Computed values

(110) Ir$_2$MgTa surface (P4/mmm), 4.2 Å thick
functional: LDA
density of states N(E) averaged over approximately E$_F$ ± 0.2 eV: 0.657 states/eV per atom

(11$\bar{2}$0) AgO$_2$Tl surface (R$\bar{3}$m), 6.9 Å thick
functional: PBEsol
surface energy: 0.56 J/m²

CsYSnCl6 (P312), (11-20) surface, 14.3 Å film
functional: LDA
electron affinity: 2.98 eV

GePdPt (P4/nmm)
functional: PBEsol
bulk modulus K: 186 GPa

Al$_3$As$_2$Sb (P1), tin on the aluminum site (site 4 of 6), 1 out of 12
functional: TPSS
calculated largest spacing between adjacent energy levels near the Fermi level: 0.483 eV
calculated E$_{gap}$ (HOMO-LUMO): 0.000 eV

CsRbSe$_4$Y$_2$ (P$\bar{6}$m2), neutral selenium vacancy defect (site 2 of 2), 32-atom supercell
functional: r²SCAN
total spin magnetic moment of the cell: 0.000 μ_B
largest atomic spin magnetic moment: 0.000 μ_B

Ag2Al2Se3Te (C2), Sb substituting for Te, 1 in 4
functional: MN15-L
total spin magnetic moment of the cell: 1 μ_B
largest atomic spin magnetic moment: 0.234 μ_B

(100) AgCuZn$_2$ surface (I$\bar{4}$m2), 7.4 Å thick
functional: HSE06
calculated electronic band gap: 0.00 eV

Ca3SiO (Pm-3m)
functional: r²SCAN
unit cell dimension a: 4.707 Å
theoretical density: 2.616 g/cc
average nearest-neighbour interatomic distance: 2.548 Å
mean interatomic distance between silicon and its 12 nearest neighbouring atoms: 3.328 Å

Cl$_2$Sn (C2/m), neutral tin self-interstitial, supercell of 27 atoms, under chlorine-rich conditions
functional: rVV10
E$_f$: 4.87 eV

CHfNZr (P4mm), niobium on the zirconium site (next to 2 C and 4 N), 1 out of 12
functional: PBEsol
density of states N(E) averaged over approximately E$_F$ ± 0.4 eV: 0.239 states/eV per atom

CZr$_2$ (C2/m), chlorine on the carbon site, 1 out of 12
functional: PBEsol
substitution energy: 0.60 eV

Ga$_4$MnNi$_3$Y$_2$ (P$\bar{4}$m2), neutral gallium vacancy defect (site 2 of 3), 30-atom supercell
functional: PBEsol+DMFT
largest persistent d-electron local moment in the paramagnet: 3.410 μ_B
largest instantaneous d-shell magnetic moment: 3.595 μ_B

NaPRb$_2$ (P6$_3$/mmc)
functional: r²SCAN
heat of formation: -0.36 eV/atom

(100) Fe$_5$Rh surface (C2/m), 8.6 Å thick
functional: PBEsol
workfunction: 4.06 eV

(110) SnTaTi$_2$ surface (P4/mmm), 9.6 Å thick
functional: WC
workfunction: 4.50 eV

Pt3TeSSe4 (P3m1), Fe substituting for Te, 1 in 4
functional: HISS
total spin magnetic moment of the cell: 2.221 μ_B
largest atomic spin magnetic moment: 3.474 μ_B

In$_5$Sb$_2$ScTe$_4$ (P1)
functional: PBEsol
cell volume per atom: 28.5 A^3/atom

BaTl2S2 (R-3m), Zn substituting for Tl, 1 in 14
functional: HSE06
remark: doubtful: it includes the strain energy of another functional's geometry
substitution energy: 0.88 eV

MgTe (Imm2), bismuth on the tellurium site, (110)-oriented, in-plane biaxial strain of +0.5%, 1 of 16 sites doped
functional: AM05
remark: doubtful: it includes the strain energy of another functional's geometry
substitution energy: 2.71 eV

Sc$_3$Zr (P$\bar{6}$m2), niobium on the zirconium site, 1 out of 9
functional: r²SCAN
unit cell dimension a: 3.293 Å
unit-cell edge length c: 10.33 Å
average nearest-neighbor distance at the 12-coordinate dopant site: 3.182 Å
volume change per atom: -0.883 %

(311) SbTi$_3$ surface (Pm$\bar{3}$m), 12.4 Å thick
functional: r²SCAN
density of states N(E) averaged over approximately E$_F$ ± 0.2 eV: 1.129 states/eV per atom

HfRhPdSn (F-43m), neutral Pd vacancy, 32-atom cell
functional: r²SCAN
density of states N(E) averaged over approximately E$_F$ ± 0.4 eV: 0.570 states/eV per atom

As$_5$Ga$_5$InP (Pm), aluminum on the gallium site (site 4 of 5), 1 out of 10
functional: HSE06
calculated largest spacing between adjacent energy levels near the Fermi level: 1.362 eV
calculated E$_{gap}$ (HOMO-LUMO): 1.362 eV